Simulation summary

In3Ga2Sb5 (C2)
functional: SevenNet-l3i5 (machine-learned potential)
volume: 33.7 Å³/atom

OsIn3 (P42/mnm)
functional: r2SCAN+rVV10
volume: 22.5 Å³/atom

HfCo7 (P-6m2)
functional: r2SCAN
volume: 11.8 Å³/atom

PbCo2F6 (P-31m)
functional: SevenNet-l3i5 (machine-learned potential)
volume: 15.0 Å³/atom

Hg5Mg2Te7 (R-3m)
functional: r2SCAN
volume: 27.9 Å³/atom

ScAuPd (P4/mmm)
functional: optB88-vdW
volume: 17.8 Å³/atom

H3Se2 (P1), under an applied pressure of 4 GPa
functional: LDA
volume: 12.3 Å³/atom

Fe3Pt2PdNi6 (Pmm2)
functional: PBEsol
volume: 11.9 Å³/atom

MnRh2In (P4/mmm)
functional: r2SCAN
volume: 15.3 Å³/atom

In3GaTeSe3 (R3m), -1.6% uniaxial deformation along [11-20]
functional: PET-OMat-S+D3(BJ) (machine-learned potential)
volume: 29.2 Å³/atom

Sn2Si4GeC (Pm), under an applied pressure of 4.5 GPa
functional: PET-OMat-S (machine-learned potential)
volume: 20.2 Å³/atom

MgCd2Zn6 (C2/m)
functional: PBEsol
volume: 16.7 Å³/atom